{"compound": "tantalum monophosphide", "space_group": "P-6m2", "system": "(11-20) facet, film thickness 11.5 Å", "method": "DFT (PBEsol)", "work function φ [eV]": 4.2}